Calculated properties

[HSE06] AgSnGaF6 [P3], +1.5% biaxial strain in the (0001) plane: calculated lowest direct bandgap = 5.280 eV
[PBEsol] Li₆Pb₄TaNbN₈ [#5]: theoretical density = 7.220 g/cm³, average nearest-neighbor distance = 2.068 angstrom, a-axis length = 10.49 angstrom, lattice parameter b = 5.541 angstrom, c lattice constant = 11.17 angstrom, angle β between the conventional lattice vectors a and c = 117.1 degrees